ordered Cd0.2Hg0.2Zn0.6Te(010) in Cm, slab thickness = 8.8 Å by DFT-PBEsol -> E_surf 0.27 J m-2
ordered Mg0.5Cd0.5Se0.75Te0.25(11-20) in R3m, slab thickness = 8.7 Å by r²SCAN+D3(BJ)-ATM (remark: doubtful: it includes the strain energy of another functional's geometry) -> E_surf 0.46 J m-2
SnZrBr6(11-20) in R-3, slab thickness = 10.2 Å by DFT-PBEsol -> E_surf 0.17 J m-2
MgZnO2 in P-4m2, (100) surface, 14.6 Å film by DFT (LDA) (remark: doubtful: it includes the strain energy of another functional's geometry) -> E_surf 1.41 J m-2
fergusonite YTaO4(110) in C2/c, slab thickness = 14.2 Å by OFR2 (remark: doubtful: it includes the strain energy of another functional's geometry) -> E_surf 1.23 J m-2
RhCoAl2 in Fm-3m, (110) surface, 8.2 Å film by DFT (r2SCAN) -> E_surf 2.19 J m-2
NbMo4(010) in Fmmm, slab thickness = 6.7 Å by DFT (LDA) (remark: doubtful: it includes the strain energy of another functional's geometry) -> E_surf 3.30 J m-2
InBiS2(010) in C2/m, slab thickness = 5.6 Å by DFT (r2SCAN) -> E_surf 0.36 J m-2
CaCu2Al(10-10) in P63/mmc, slab thickness = 7.3 Å by r²SCAN+D3(BJ)-ATM -> E_surf 1.60 J m-2
TaMo(100) in C2/m, slab thickness = 11.9 Å by hybrid DFT (HSE06) (remark: doubtful: it includes the strain energy of another functional's geometry) -> E_surf 3.21 J m-2
Cs2Zn2STe2 in C2/m, (010) surface, 11.0 Å film by OFR2 (remark: doubtful: it includes the strain energy of another functional's geometry) -> E_surf 0.27 J m-2
SrPd2Al(010) in Pmmn, slab thickness = 10.3 Å by DFT (LDA) -> E_surf 1.45 J m-2
SrAuZnSi2(100) in I-4m2, slab thickness = 8.5 Å by rev-vdW-DF2 (remark: doubtful: it includes the strain energy of another functional's geometry) -> E_surf 1.05 J m-2
La6P5S in C2/m, (010) surface, 6.3 Å film by DFT (r2SCAN) -> E_surf 1.48 J m-2
MgSn2(100) in C2/m, slab thickness = 9.5 Å by MS0 (remark: doubtful: it includes the strain energy of another functional's geometry) -> E_surf 0.51 J m-2
Hf2Ni2Au in P4/mbm, (100) surface, 10.4 Å film by DFT (r2SCAN) -> E_surf 2.19 J m-2